Computed values

r2SCAN+rVV10 gives cubic Li4In3AlGe4 [P-43m] a density of 4.81 g/cm³, an energy above competing phases of 3 meV/atom and a cohesive energy of 3.19 eV/atom.